First-principles data

Crystal & Case & Method & Remark & Result \\
\hline
gaseous TiF⁺ & triplet, cation of: titanium monofluoride & ωB97X-D3(BJ) & - & Hirshfeld charge of the titanium atom 1.22 e; Hirshfeld charge of the fluorine atom -0.22 e; Hirshfeld spin population on the Ti atom 1.98; Hirshfeld spin population on the F atom 0.02 \\
second intermediate in the aqueous cleavage of the Mo-O bond of MoO2(OH)-OMoO2OH (a cluster model of MoO3) by acetic acid & 3 further explicit waters, etchant at 1 mol/L, a path on which the metal first binds the new group; at this point: with the bond whole and a new group other than water on the metal & B3LYP-D4/C-PCM & - & length of the Mo–O bond to the leaving group 2.003 Å \\
gaseous RhH(SiH3)(acac) & acac: acetylacetonate & ωB97X-D3(BJ) & - & dipole moment μ 0.45 D \\
gaseous Ti(iPr)Cl2 & name: dichloro(isopropyl)titanium & ωB97M-V//ωB97X-D3(BJ) & not checked against measurements & first adiabatic ionization energy 7.54 eV \\